tetragonal HfTiMnC in I4mm, #107 by r²SCAN => ρ_calc 8.64 g/cm^3, energy above the convex hull of competing phases 111 meV per atom, cohesive energy (E_coh) 6.00 eV atom⁻¹, density of states at the Fermi energy 0.54 per eV per atom
NbCuSiSb in P4/nmm by r2SCAN+rVV10 => ρ_calc 7.82 g/cm^3, energy above the convex hull of competing phases 276 meV per atom, cohesive energy (E_coh) 4.76 eV atom⁻¹, density of states at the Fermi energy 0.39 per eV per atom
tetragonal SrZnO in P4/nmm, #129 by r²SCAN => ρ_calc 5.50 g/cm^3, energy above the convex hull of competing phases 92 meV per atom, cohesive energy (E_coh) 3.94 eV atom⁻¹, density of states at the Fermi energy 0.10 per eV per atom
Ta3Nb2Fe7 in P-3m1 by r²SCAN => ρ_calc 10.96 g/cm^3, energy above the convex hull of competing phases 28 meV per atom, cohesive energy (E_coh) 5.82 eV atom⁻¹, density of states at the Fermi energy 0.72 per eV per atom
VFe2Ir in F-43m by r²SCAN => ρ_calc 11.44 g/cm^3, energy above the convex hull of competing phases 65 meV per atom, cohesive energy (E_coh) 5.53 eV atom⁻¹, density of states at the Fermi energy 0.71 per eV per atom
orthorhombic SrGe2O5 in P212121, #19 by r2SCAN+U => ρ_calc 5.64 g/cm^3
triclinic Ca2Sc2O5 in P-1, #2 by r²SCAN => ρ_calc 3.43 g/cm^3, energy above the convex hull of competing phases 83 meV per atom, cohesive energy (E_coh) 6.44 eV atom⁻¹
SnNb2Se4 in R-3m, no spin by r2SCAN+rVV10 => ρ_calc 6.48 g/cm^3, cohesive energy (E_coh) 4.85 eV atom⁻¹, density of states at the Fermi energy 0.633 per eV per atom
orthorhombic NdFeTe3 in Pnma, #62 by r2SCAN+rVV10 => ρ_calc 7.27 g/cm^3, energy above the convex hull of competing phases 96 meV per atom, density of states at the Fermi energy 0.31 per eV per atom
triclinic Sn5Nb2O6 in P-1, #2, nonmagnetic calculation by r2SCAN+rVV10 => ρ_calc 5.86 g/cm^3, cohesive energy (E_coh) 5.39 eV atom⁻¹, density of states at the Fermi energy 0.064 per eV per atom
cubic NbFeSn in F-43m, #216 by r²SCAN => ρ_calc 8.09 g/cm^3, energy above the convex hull of competing phases 86 meV per atom, cohesive energy (E_coh) 4.81 eV atom⁻¹, density of states at the Fermi energy 0.34 per eV per atom
monoclinic Mo4Te3 in C2/m, #12 by r2SCAN+rVV10 => ρ_calc 7.55 g/cm^3, energy above the convex hull of competing phases 81 meV per atom, cohesive energy (E_coh) 4.64 eV atom⁻¹, density of states at the Fermi energy 0.34 per eV per atom
CaZnUO5 in Pm by r²SCAN => ρ_calc 7.04 g/cm^3, energy above the convex hull of competing phases 58 meV per atom, cohesive energy (E_coh) 5.86 eV atom⁻¹
monoclinic Cu2Ni3S4 in C2, #5 by r2SCAN+rVV10 => ρ_calc 5.29 g/cm^3, energy above the convex hull of competing phases 82 meV per atom, cohesive energy (E_coh) 4.25 eV atom⁻¹, density of states at the Fermi energy 0.56 per eV per atom
monoclinic AlHfBO5 in P21/c, #14 by r²SCAN => ρ_calc 6.11 g/cm^3, energy above the convex hull of competing phases 56 meV per atom, cohesive energy (E_coh) 7.01 eV atom⁻¹
hexagonal Ta7C in P63/mmc, #194 by r²SCAN => ρ_calc 15.71 g/cm^3, energy above the convex hull of competing phases 275 meV per atom, cohesive energy (E_coh) 7.91 eV atom⁻¹, density of states at the Fermi energy 0.99 per eV per atom
triclinic MgGe2O5 in P-1, #2, nonmagnetic calculation by r2SCAN+U => ρ_calc 4.92 g/cm^3
Ta4B3 in Pmmn by r²SCAN => ρ_calc 14.69 g/cm^3, energy above the convex hull of competing phases 22 meV per atom, cohesive energy (E_coh) 7.96 eV atom⁻¹, density of states at the Fermi energy 0.30 per eV per atom
PdHf2O6 in C2/c by r²SCAN => ρ_calc 8.54 g/cm^3, energy above the convex hull of competing phases 75 meV per atom, cohesive energy (E_coh) 6.37 eV atom⁻¹
monoclinic MnV2O5 in C2/c, #15 by r2SCAN+U => ρ_calc 3.97 g/cm^3, energy above the convex hull of competing phases 32 meV per atom
orthorhombic K2Mg3O4 in Ibam, #72 by r2SCAN+U => ρ_calc 2.59 g/cm^3
monoclinic iron(II) oxide (FeO) in P21/c, #14 by r2SCAN+U => ρ_calc 4.73 g/cm^3 [measured: FeO (cubic, Fm-3m): density = 5700 kg/m³ (298 K)]
orthorhombic iodine by r2SCAN+rVV10 => ρ_calc 5.14 g/cm^3, energy above the convex hull of competing phases 1 meV per atom, cohesive energy (E_coh) 1.42 eV atom⁻¹ [measured: density = 4.95 g/cm³ (printed as specific gravity), cohesive energy = 1.11 eV per atom (orthorhombic)]
orthorhombic Pd3AgGe in Pbcm, #57 by r²SCAN => ρ_calc 10.39 g/cm^3, energy above the convex hull of competing phases 94 meV per atom, cohesive energy (E_coh) 4.08 eV atom⁻¹, density of states at the Fermi energy 0.32 per eV per atom